Calculations on the reaction Ta((CH3)3CN)(N(CH3)2)2N* → Ta((CH3)3CN)(N(CH3)2)N* + N(CH3)2* on N-terminated ε-TaN(10-11) with rev-vdW-DF2 yield a Ta-N distance in the transition state (breaking bond) of 3.05 Å, a magnitude of the transition state's imaginary frequency (rigid slab) of 53 cm-1, a net Bader charge on the adsorbate in the transition state of -1.21 e and a zero-point correction to the forward barrier of 0.03 eV.